DFT results

Q: What does MEAM (force field) give for CuCo<sub>3</sub> in Pm-3m?
A: The transverse speed of sound in a polycrystal is 3.018 km/s and the elastic Debye temperature is 446.4 K.

Task: estimate the PET-MAD-S 1.6 (machine-learned potential) result for YInSc3N5 in Cm.
Answer: transverse speed of sound in a polycrystal 4.754 km/s and elastic Debye temperature 678.5 K

Task: estimate the PET-OMat-S (machine-learned potential) result for Hf2Sn2Te3SSe4 in P1.
Answer: transverse speed of sound in a polycrystal 1.056 km/s and elastic Debye temperature 105.0 K

Q: What does PET-OMat-S (machine-learned potential) give for ordered CaI<sub>1.25</sub>Br<sub>0.75</sub> in Cm?
A: The transverse speed of sound in a polycrystal is 1.391 km/s and the elastic Debye temperature is 134.2 K.

Q: What does SevenNet-0 (machine-learned potential) give for ordered NbPSe<sub>0.25</sub>S<sub>0.75</sub> in C2?
A: The transverse speed of sound in a polycrystal is 2.675 km/s and the elastic Debye temperature is 346.4 K.

Task: estimate the PET-OMAD-S (machine-learned potential) result for Sn<sub>2</sub>Cu<sub>2</sub>AgAu<sub>2</sub>Pd in Pm.
Answer: transverse speed of sound in a polycrystal 1.488 km/s and elastic Debye temperature 196.7 K

Q: What does PET-OMat-S (machine-learned potential) give for Ni<sub>5</sub>CuCoPt in I2<sub>1</sub>2<sub>1</sub>2<sub>1</sub>?
A: The transverse speed of sound in a polycrystal is 2.738 km/s and the elastic Debye temperature is 403.4 K.

Task: estimate the MACE-MPA-0+D3(BJ) (machine-learned potential) result for ordered BaSnHf<sub>1.5</sub>Zr<sub>0.5</sub>O<sub>6</sub> in Cm.
Answer: transverse speed of sound in a polycrystal 2.823 km/s and elastic Debye temperature 384.2 K

Q: What does PET-MAD-S 1.6 (machine-learned potential) give for TiMgB<sub>4</sub> in Immm?
A: The transverse speed of sound in a polycrystal is 6.521 km/s and the elastic Debye temperature is 1024 K.

Q: What does DFT-PBE give for CuAu-type In<sub>0.5</sub>Ga<sub>0.5</sub>P?
A: The transverse speed of sound in a polycrystal is 2.992 km/s and the elastic Debye temperature is 345.3 K.

Q: What does DFT-PBEsol give for ordered InBr<sub>0.25</sub>Cl<sub>0.25</sub>I<sub>0.5</sub> in Cm?
A: The transverse speed of sound in a polycrystal is 1.298 km/s and the elastic Debye temperature is 136.1 K.

Q: What does DFT-PBE give for Pd<sub>2</sub>NiCs<sub>2</sub>Se<sub>4</sub> in Fmmm?
A: The transverse speed of sound in a polycrystal is 1.000 km/s and the elastic Debye temperature is 107.0 K.

Q: What does DFT-r2SCAN give for TaZrBa<sub>2</sub>O<sub>6</sub> in Fm-3m?
A: The transverse speed of sound in a polycrystal is 3.574 km/s and the elastic Debye temperature is 488.1 K.

Q: What does MACE-MPA-0+D3(BJ) (machine-learned potential) give for In<sub>2</sub>CdSeS<sub>3</sub> in P1?
A: The transverse speed of sound in a polycrystal is 1.953 km/s and the elastic Debye temperature is 218.2 K.

Task: estimate the DFT-PBEsol result for ordered In<sub>0.5</sub>Al<sub>0.5</sub>P<sub>0.75</sub>Sb<sub>0.25</sub> in Amm2.
Answer: transverse speed of sound in a polycrystal 2.817 km/s and elastic Debye temperature 320.5 K

Q: What does DFT-PBEsol give for ZnAgCa<sub>2</sub> in Amm2?
A: The transverse speed of sound in a polycrystal is 1.977 km/s and the elastic Debye temperature is 223.0 K.

Task: estimate the PET-MAD-S 1.6 (machine-learned potential) result for Al<sub>6</sub>P<sub>2</sub>As<sub>3</sub>Sb in Cm.
Answer: transverse speed of sound in a polycrystal 3.400 km/s and elastic Debye temperature 394.6 K

Task: estimate the PET-OMat-S (machine-learned potential) result for PtNi<sub>4</sub>Ti<sub>4</sub>GeSi<sub>2</sub> in Pm.
Answer: transverse speed of sound in a polycrystal 3.018 km/s and elastic Debye temperature 418.9 K

Q: What does PET-MAD-S 1.6+D3(BJ) (machine-learned potential) give for CsRbSnCl6 in F-43m?
A: The transverse speed of sound in a polycrystal is 1.583 km/s and the elastic Debye temperature is 169.8 K.

Q: What does DFT-PBE give for ordered In<sub>0.25</sub>Ga<sub>0.75</sub>N in P-43m?
A: The transverse speed of sound in a polycrystal is 3.702 km/s and the elastic Debye temperature is 525.0 K.

Q: What does Stillinger-Weber (force field) give for ordered Cd<sub>0.25</sub>Hg<sub>0.5</sub>Zn<sub>0.25</sub>S in Amm2?
A: The transverse speed of sound in a polycrystal is 2.096 km/s and the elastic Debye temperature is 243.4 K.

Q: What does MEAM (force field) give for PdCo<sub>3</sub> in Pm-3m?
A: The transverse speed of sound in a polycrystal is 4.134 km/s and the elastic Debye temperature is 592.3 K.

Task: estimate the DFT-PBEsol result for KRb2F3 in C2/c.
Answer: transverse speed of sound in a polycrystal 2.090 km/s and elastic Debye temperature 251.5 K

Q: What does DFT-PBEsol give for YNbO<sub>4</sub> (yttrium niobate) in P2/c?
A: The transverse speed of sound in a polycrystal is 3.512 km/s and the elastic Debye temperature is 510.5 K.

Q: What does DFT-PBE give for Na4SbVAs4 in I222?
A: The transverse speed of sound in a polycrystal is 1.652 km/s and the elastic Debye temperature is 182.6 K.

Task: estimate the MACE-MPA-0 (machine-learned potential) result for In<sub>4</sub>N<sub>3</sub>BrCl<sub>2</sub> in Cm (remark: doubtful: it relaxed to a cell whose proportions differ from the given one's by over 8%).
Answer: transverse speed of sound in a polycrystal 1.488 km/s and elastic Debye temperature 173.5 K

Q: What does Stillinger-Weber (force field) give for ordered CdSe<sub>0.5</sub>S<sub>0.25</sub>Te<sub>0.25</sub> in Amm2?
A: The transverse speed of sound in a polycrystal is 2.278 km/s and the elastic Debye temperature is 247.1 K.

Task: estimate the MACE-MPA-0 (machine-learned potential) result for ordered In<sub>0.5</sub>Ga<sub>0.5</sub>AlO<sub>3</sub> in Cm.
Answer: transverse speed of sound in a polycrystal 3.760 km/s and elastic Debye temperature 557.6 K

Task: estimate the rigid-ion Morse (force field) result for Mg2TiSnO6 in R3.
Answer: transverse speed of sound in a polycrystal 3.963 km/s and elastic Debye temperature 592.2 K

Q: What does DFT-r2SCAN give for ordered Mg<sub>2</sub>Sn<sub>0.5</sub>Si<sub>0.5</sub>O<sub>4</sub> in F-43m?
A: The transverse speed of sound in a polycrystal is 4.560 km/s and the elastic Debye temperature is 694.1 K.

Q: What does DFT-PBEsol give for Pt<sub>3</sub>NiAs<sub>8</sub> in R-3?
A: The transverse speed of sound in a polycrystal is 2.927 km/s and the elastic Debye temperature is 374.6 K.

Task: estimate the SevenNet-0 (machine-learned potential) result for ordered MgSn<sub>0.25</sub>Ge<sub>0.25</sub>Si<sub>0.5</sub>N<sub>2</sub> in P1.
Answer: transverse speed of sound in a polycrystal 4.417 km/s and elastic Debye temperature 640.5 K